formula	symmetry	functional	formation energy [eV/atom]
orthorhombic CaAgAsO<sub>4</sub>	No. 63	N12	-1.67